Compound  Space group  System  Method  Remark  Result
beta-Ga2O3  -  Ga-site Ir (Ir_Ga), on Ga bonded to 6 O at 2.00 Å on average, magnetization 1 μB per cell at charge +1 and 0 μB per cell at charge 0  DFT (r2SCAN)  such barriers missed their lab check, and real ones can be far lower  classical electron-capture energy barrier from the crossing of the configuration-coordinate curves, initial charge +1 0.15 eV; non-radiative electron-capture barrier by Marcus theory, starting from charge state +1 0.14 eV
OsSi  Pm-3m  free-standing wire, 0.48 nm across and running along [110],, 6 atoms per unit cell, composition Os3Si3, T = 300 K, transport along the wire axis  RPBE on rescaled r2SCAN geometries  not checked against measurements; partly reconstructed from the ideal cut; gapped, so only thermal carriers conduct and the value is very unsure  ballistic conductance 0.512 G₀; conductance per unit cross-section in the ballistic limit 0.212 ×10¹⁵ S/m²; area-normalized ballistic conductance relative to bulk 0.441; conductivity normalised by its bulk value at the same constant τ 0.0716
the aqueous cleavage of the Si-N bond of Si(OSiH3)2(NH2)-NHSiH3 (a cluster model of silicon oxynitride) by water (helped by NH3)  -  3 further explicit waters, etchant at 1 mol/L, associative path  r2SCAN-D4/SMD//B3LYP-D4  this method missed its lab check  reactant-complex free energy at 25 °C, referenced to the free reactants 22.8 kJ/mol; G(TS1) − G(separated reactants) for Si–O bond formation with H transfer at 25 °C 36.2 kJ/mol; Gibbs free energy of the first intermediate (adduct) relative to the separated reactants at 25 °C 33.0 kJ/mol; ΔG of TS2 vs. separated reactants (H transfer, 25 °C) 33.1 kJ/mol; ΔG of the second intermediate vs. separated reactants (adduct, 25 °C) -6.9 kJ/mol; relative Gibbs energy of intermediate 3 (adduct, 25 °C, separated reactants = 0) 4.9 kJ/mol
HfO2:Tb (12.5 cat%) in the monoclinic P21/c phase with compensating V_O on 3.12% of sites  -  fully relaxed, single Hf28Tb4O62 SQS  HSE06 on r2SCAN+rVV10 geometries  not checked against measurements; 4f levels left out  calculated E_gap (counting any defect levels) 5.31 eV
Si dangling bond backed by two O and one Si near the SiO2/Si(001) interface (model 2)  -  0.9 Å into the amorphous SiO2 from interface 1, total charge 0, reaction: Si-H + H2S → Si-SH + H2  RPBE  one path at one site in one model; not checked against measurements  barrier for the forward reaction 1.56 eV; backward barrier 1.15 eV; reaction energy, ΔE 0.41 eV
alpha-quartz SiO2  P3221  Ga on Si's site next to Mg on Si's site, charge 0, spin 1/2, about C1 symmetry, nucleus: O with 1 O at 1.33 Å and 1 Mg at 2.13 Å, part of the defect and with the most spin  hybrid DFT (HSE06)  -  ¹⁷O HFC principal value Aii (lowest in magnitude) 61.7 MHz; ¹⁷O A-tensor eigenvalue of intermediate magnitude 62.9 MHz; ¹⁷O principal hyperfine coupling constant (largest in magnitude) -279 MHz; core-polarization contribution to the ¹⁷O isotropic hyperfine coupling constant 94.5 MHz
non-crystalline In–Ga–Zn oxide with [In]:[Ga]:[Zn] = 1:4:1  -  Ga atom (bonded to 5 O; 3.69 Å from the defect) at an O vacancy holding one H (charge -1; as H on metal; the missing O was bonded to 2 Ga; nearest metals Ga at 1.9 Å, Ga at 2.3 Å, Zn at 2.6 Å, Ga at 2.9 Å and Zn at 3.0 Å)  LAK on r2SCAN geometries  such values missed their lab check; a learned potential made the glass; metals trap two of the electrons, and in HSE06 such forms are almost never as stable as charge +1  quadrupole interaction constant C_Q of the ⁷¹Ga nucleus 14.3 MHz
Si2Cl6 on CH2CHCH2-covered, Si-terminated NiSi2(111) (CH2CHCH2 coverage 5.2 nm⁻²)  -  periodic surface cell of 1.15 square nanometres  r2SCAN+rVV10//rev-vdW-DF2  the same calculation in rev-vdW-DF2 missed its lab check on clean surfaces; the surface itself rearranges; the layer has a lower arrangement that the search missed; the search may have missed a lower arrangement of the layer  E_ads (negative if bound) -0.65 eV; E_ads − E_ads(clean surface), positive if weaker -0.14 eV
the gas-phase abstraction Ru(PhEt)(chd) + F → Ru(cyclo[C(CHCH3)CHCHCHCHCH])(chd) + HF  -  PhEt: ethylbenzene, chd: 1,3-cyclohexadiene  r2SCAN-D4//ωB97X-D3(BJ)  the same calculation in ωB97M-V missed its lab check on transition metals' reaction enthalpies  enthalpy change of the reaction at 298 K -205.1 kJ/mol
bare RuAl(110)  -  ordered monolayer of the thiol C6H6S (R-SH → RS* + ½ H2, R = phenyl), 3.19 molecules per nm², 2 per cell  r2SCAN+rVV10 on rev-vdW-DF2 geometries  this kind of calculation missed its lab check; r2SCAN+rVV10's magnetism here may be an artefact; such changes were mostly too negative; a ring has leant over, and binds through its carbons  change in work function after coating (Δφ) -1.30 eV
diamond cubic Si  Fd-3m  Au on Si's site next to S on Si's site, charge 0, spin 1/2, about Cs symmetry, nucleus: S with 3 Si at 2.31 Å and 1 Au at 2.77 Å, part of the defect, 2.77 Å from the atom with the most spin  r2SCAN on HSE06 geometries  -  ³³S quadrupolar coupling constant CQ 20.8 MHz; N↑ − N↓ in the atom's Voronoi cell 0.011 electrons
(0001) LaF3  -  ligand transfer F* + BBr3 → Br* + BFBr2, which hands Br to a top La atom (originally bonded to 9 F), in-plane supercell area: 1.33 nm2  HSE06-D3(BJ)//r2SCAN+rVV10  r2SCAN+rVV10 missed its lab check on barriers; a lower path may exist; a more strongly bound state lies off this path  max_(i<j) (Ej − Ei) along the reaction path, including desorption 1.38 eV
P63mc GaN containing 2.7×10²¹ cm⁻³ of Ca_Ga substitutional defects (6.25% of Ga sites)  -  periodic dopants in charge state q = 0, undoped lattice parameters from r2SCAN, w/o SOC  TASK on r2SCAN geometries  not checked against measurements; one dopant per cell can't show mixed charge states  host-band free-carrier density normalised to the dopant density 0.00
GaN(0001) with 0.75 ML OH and 0.25 ML H2O together capping every top Ga atom  -  O atom (in C5HF6O2, which has no bond to the surface; bonded to C; accepting 2 H bonds from O; one of 2 alike) of reacted hexafluoroacetylacetone (enol) (split into C5HF6O2 (with no bond to the surface) and H (on O)), 0.95 nm⁻² coverage  PBEsol ΔSCF on r2SCAN+rVV10 geometries  not checked against measurements; the slab has an unscreened polarization field; the surface is metastable, as it has a lower form; other products may be lower  O 1s XPS binding-energy shift relative to O bonded to C in gaseous 1,1,1,5,5,5-hexafluoro-2,4-pentanedione -2.45 eV
clean Cu2O(111)  -  surface Cu atom (bonded to O, and to Cl of the adsorbate; 0.7 Å below the adsorbate-free surface's top heavy atom; Cu-O 1.85 Å, Cu-adsorbate Cl 2.10 Å) beside reacted Si(nPr)Cl3 (split into C3H7Cl2Si (on Cu and O) and Cl (on Cu)), 0.81 nm⁻² coverage  HSE06 ΔSCF on r2SCAN+rVV10 geometries  its lab check passed, but had no case like this; another termination may be more stable; the surface is metastable, as it has a lower form; includes a rearrangement of the slab; other products may be lower; less sure for a transition metal in a compound  Cu 2p3/2 binding energy shift relative to the substrate peak 0.33 eV
non-crystalline In–Ga–Zn oxide with [In]:[Ga]:[Zn] = 1:3:6  -  H atom (neighbours Zn at 1.68 Å (which has 3 O), Zn at 1.72 Å (4 O); nearest O at 2.66 and 2.70 Å) at interstitial H (charge -1; as H on metal; nearest metals Zn at 1.7 Å, Zn at 1.7 Å, Zn at 3.1 Å, Zn at 3.1 Å and Zn at 3.3 Å)  DFT (r2SCAN)  such values missed their lab check, which had only other elements; a learned potential made the glass; usually not the lowest form at this charge; the sign means little, as η is near 1  ²H C_Q 0.039 MHz; η (EFG) 0.99
clean wz-ZnO(10-10) surface  -  ordered monolayer of the sulfonic acid C18H38O3S (R-SO3H → RSO3* + H*, R = octadecyl, H* on a surface anion), 3.98 molecules/nm², 2 per cell  BEEF-vdW on rev-vdW-DF2 geometries  this kind of calculation missed its lab check; such changes were mostly too negative  coating-induced work function change Δφ from the vacuum level shift under flat-band conditions 0.01 eV
gas-phase ligand-exchange reaction Sn(CH3)4 + SiH2Cl2 → Sn(CH3)3Cl + SiH2ClCH3  -  -  ωB97X-D3(BJ)  -  length of the first reactant's tin–carbon bond undergoing reaction 2.14 angstrom; Sn-C Mayer BO (reacting bond, reactant 1) 1.02; Sn Hirshfeld charge (first reactant) 0.52 e; r(Si-Cl) for the reacting bond of reactant 2 2.04 angstrom; MBO of the reacting Si–Cl bond in reactant 2 1.18; charge on the silicon centre in the second reactant by Hirshfeld partitioning 0.35 e
8-formula-unit perovskite SrZrO3 cell containing 2 Na in place of Sr and 1 vacant O site  -  0 K clamped monodomain response, lowest-energy atomic arrangement found, zero-stress geometry in Pm, axes apc ≤ bpc ≤ cpc  r2SCAN+rVV10 with PBEsol's Born charges and ε∞  not checked against measurements; the cell is polar, so this may be a frozen ferroelectric's response  effective k value along c over ±1 MV/cm 32.4; P_ind along c (E = 1 MV/cm) 2.78 μC/cm2; energy storage density at 1 MV/cm along c 1.38 J/cm³
aqueous conversion of [WO2(C2H3O2)2(OH)(H2O)]⁻ (distorted octahedral, singlet, ligand bound by 2 carboxyl O) to [WO2(C2H3O2)2(OH)]⁻ (octahedral, singlet, ligand bound by 3 carboxyl O)  -  balanced by liquid water; ligand, in any protonation state: acetate  PBE0-D3(BJ)/SMD//B3LYP-D4 with no outer waters  not checked against measurements  standard Gibbs energy change at 25 °C -15.2 kJ/mol
reactant complex of the gas-phase ligand exchange Ti(CH3CH(CH3)O)4 + SiH2Cl2 → Ti(CH3CH(CH3)O)3Cl + SiH2ClOCH(CH3)2  -  S = 0  ωB97X-D3(BJ)  -  r(Si–O) for the bond made in the reaction 2.61 angstrom; Si-O Mayer bond order (bond formed by the reaction) 0.08
baddeleyite (ZrO2)  -  O-site Cl next to O-site C (Cl_O–C_O), global-minimum configuration found for each charge state  hybrid DFT (HSE06)  not checked against measurements  ε(-/2-) − Ev 5.21 eV; pressure coefficient of ε(-1/-2) − EV -43 meV/GPa; pressure coefficient of the (-1/-2) transition level relative to the conduction band, as depth below the CBM 39 meV/GPa
antipolar orthorhombic (Pbca) Hf0.5Zr0.5O2 doped with 6.25 cat.% Lu, charge-compensated by oxygen vacancies on 1.56% of the O sites  -  εxx = εyy = +2% referred to the polar phase's (001) plane, this phase's own lowest-energy orientation, one SQS realization, Hf15Zr15Lu2O63  DFT (r2SCAN)  not checked against measurements  shortest lattice parameter of the pseudocubic cell 4.964 angstrom; intermediate pseudocubic lattice constant 5.163 angstrom; longest pseudocubic lattice parameter 5.377 angstrom
isolated Ta(ads) on biaxially strained Ti(0001) (ε = −3%, compressive)  -  -  DFT (PBEsol)  the clean slab's structure differs between functionals  distance to the closest Ti atom at the energetically most favorable site 2.53 angstrom; adatom height at the lowest-energy site, relative to the outermost atom of the clean surface 1.42 angstrom; magnitude of the adatom's Hirshfeld magnetic moment (spin only) at the lowest-energy site 0.76 μB
gaseous TeH(vinyl)  -  name: hydrido(vinyl)tellurium  G0W0@ωB97X-D3(BJ)//ωB97X-D3(BJ)  -  binding energy of occupied level 1, counted from the highest, with levels of like energy grouped 8.2 eV
(0001)-oriented β-Si3N4 capped with F and NH at respective areal densities of 6.0 and 6.0 per nm²  -  etch step (*N)SiF3 + HF(g) → *NH + SiF4(g) (HF breaking the last Si-N back bond; once the site has reacted with 2 HF), lateral cell size: 1.50 nm²  HSE06-D3(BJ)//r2SCAN+rVV10 with a ωB97M-V cluster correction  r2SCAN+rVV10 missed its lab check on barriers  E(TS) − E(adsorbed reactants) 1.28 eV; TS energy relative to isolated reactants 0.97 eV; transition-state energy relative to the adsorbed products 1.98 eV
θ-CuAl2(001) (Al-terminated)/α-quartz SiO2(0001) (O-terminated) CSL interface with Ru in place of Al  -  solute in place of Al, 1.8 Å away from the interface plane, areal density one solute per 1.08 nm², 3:5 cell matching, rotation angle 15°, SiO2 in-plane strains of 3.5% and -0.4%  DFT (r2SCAN)  not checked against measurements; an idealized interface, with no sites tried inside the SiO2; the partner has distorted; a lower, rearranged form isn't counted; may depend strongly on the coverage; the solute relaxes over 1 Å off that site  E_seg relative to a substitutional site in bulk CuAl2 (negative if bound) -0.47 eV
added Cd atom in a-Si3N4  -  q = +2 e, Fermi level in mid-gap, arithmetic mean over the global-minimum sites of the cells  HSE06 on r2SCAN geometries  not checked against measurements; a learned potential made the glass; the guest binds to a flaw of the glass in some cells  E_sol (ref. free Cd atom) 0.86 eV
amorphous Ga-Zn-O with Ga:Zn = 1:2  -  O atom (bonded to 1 Ga and 2 Zn at 1.78 to 1.96 Å), non-defective cell, melt-quench realization 5  LAK on r2SCAN geometries  such values missed their lab check; a learned potential made the glass; the sign means little, as η is near 1  ¹⁷O quadrupolar coupling constant C_Q -4.20 MHz
the gas-phase ligand exchange Pt(acac)2 + SiH2Cl2 → PtH(acac) + SiHCl2OC(CH3)(CHC(CH3)(O))  -  acac: acetylacetonate  transition-state theory with Eckart tunneling on ωB97M-V//ωB97X-D3(BJ)  not checked against measurements  common logarithm of the high-pressure limiting rate coefficient in cm³ molecule⁻¹ s⁻¹ at 100 °C -29.1; common logarithm of the high-pressure limiting rate coefficient in cm³ molecule⁻¹ s⁻¹ at 200 °C -26.0; common logarithm of the high-pressure limiting rate coefficient in cm³ molecule⁻¹ s⁻¹ at 300 °C -24.0; common logarithm of the high-pressure limiting rate coefficient in cm³ molecule⁻¹ s⁻¹ at 400 °C -22.6
S-doped SiGe (F-43m, 7.3×10²⁰ cm⁻³, 3.12% of Ge sites substituted)  -  ordered alloy host, periodically repeated neutral impurities of -43m point symmetry, r2SCAN lattice of the dopant-free host, spin-orbit coupling not included  DFT (r2SCAN)  not checked against measurements; another form is close in energy, and other methods may prefer it; its carriers are neither clearly free nor bound  height of the L valley above the bottom of the conduction band in the pure host 0.421 eV
clean TiN(100)  -  Cl atom (bonded to Si, and to Ti of the surface; Cl-Si 2.17 Å, Cl-surface Ti 2.71 Å) of intact adsorbed SiMeCl3, 0.86 nm⁻² coverage  PBEsol ΔSCF on r2SCAN+rVV10 geometries  not checked against measurements; at best metastable, as a reacted form is lower  core-level Cl 2p3/2 binding-energy shift (relative to Cl bonded to Si in gaseous SiMeCl3, after adding the adsorbate-free surface's work function) -3.34 eV